First-principles data

CoGeTe(001) in Pbca, 5.5 Å thin film by HSE06 => E_vac − E_CBM 4.70 eV
CdKAs(100) in P4/nmm, 4.5 Å thin film by HSE06 => E_vac − E_CBM 1.65 eV
germania(001) in C2/m, 10.5 Å thin film by r2SCAN => E_vac − E_CBM 5.37 eV
rutile tin dioxide(101) in P4₂/mnm, 8.0 Å thin film by HSE12 => E_vac − E_CBM 5.89 eV [expt.: SnO2 (P42/mnm): electron affinity = 4.8 eV]
BeCd2ZnS4 in R3m, (11-20) surface, 9.6 Å film by r2SCAN => E_vac − E_CBM 3.80 eV
BiCaLi(100) in Pnma, 11.5 Å thin film by HSE12s => E_vac − E_CBM 2.82 eV
ordered Mg₀.₅Hg₀.₅I, (112̄0) surface slab, thickness ≈ 8 Å, indices referred to the ordered cell, Cl substituted for the outermost I by r2SCAN+D3(BJ) => E_vac − E_CBM 2.89 eV
ZnHgSSe(110) in P222₁, 8.1 Å thin film by WC => E_vac − E_CBM 4.38 eV
Sr₂CN₂F₂(112̄0) in P3̄m1, 10.0 Å thin film by optB88-vdW => E_vac − E_CBM 1.50 eV
PdBaS₂(110) in Cmcm, 17.0 Å thin film by AM05 => E_vac − E_CBM 2.68 eV
SrH₂PbO₂Br₂(010) in Cm, 6.0 Å thin film by r2SCAN => E_vac − E_CBM 1.91 eV
CaSrSi(110) in F4̄3m, 5.2 Å thin film by MS-PBEl => E_vac − E_CBM 2.15 eV